Calculations on gaseous Sn(vinyl)3 (name: trivinyltin) with binary-encounter-Bethe (BEB) theory on G0W0 levels//ωB97X-D3(BJ) (remark: not checked against measurements) yield a total electron-impact ionization cross section at 8 eV of 0.0881 Å², a total electron-impact ionization cross section at 10 eV of 0.462 Å², a total electron-impact ionization cross section at 12 eV of 1.95 Å², a total electron-impact ionization cross section at 15 eV of 4.54 Å², a total electron-impact ionization cross section at 20 eV of 9.19 Å² and a total electron-impact ionization cross section at 30 eV of 15.6 Å².
Calculations on the Pd_{Si} defect in zinc-blende Si0.5Ge0.5 [F-43m] (an ordered alloy, charge +1, spin 1/2, about C3v symmetry, nucleus: Si with 4 Ge at 2.40 Å, 10.02 Å from the atom with the most spin, mean of 3 alike) with DD-PBE0 on HSE06 geometries (remark: sensitive to the k-mesh) yield a net spin on the atom (in its Voronoi cell) of 0.008 electrons.
With DD-RSH-CAM, we obtain for the Pb_{Be} defect in wurtzite BeO (remark: spin-orbit coupling matters here, and is left out; the host's gap may be too wide) a transition level above valence band (+2/+1) of 4.40 eV, a transition level below conduction band (+2/+1) of 7.27 eV, a transition level above valence band (+1/0) of 5.14 eV, a transition level below conduction band (+1/0) of 6.52 eV, a transition level above valence band (0/-1) of 9.32 eV and a transition level below conduction band (0/-1) of 2.34 eV.
Calculations on Ru on Ga's site in zinc-blende GaP [F-43m] (charge -1, spin 1, about C3v symmetry, nucleus: P with 4 Ga at 2.36 to 2.38 Å, 5.98 Å from the atom with the most spin, mean of 3 alike) with DD-PBE0 on HSE06 geometries (remark: the ground state is unsure) yield a net spin on the atom (in its Voronoi cell) of 0.008 electrons.